DFT results

| Crystal | Symmetry | Functional | Remark | Highest Γ-point phonon frequency [cm⁻¹] |
|---|---|---|---|---|
| AuInSe2 | P3m1, trigonal | MACE-MPA-0 (machine-learned potential) | without LO-TO splitting | 183 |
| ordered ZnTe0.25Se0.75 | R3m, rhombohedral | optB88-vdW | without LO-TO splitting | 243 |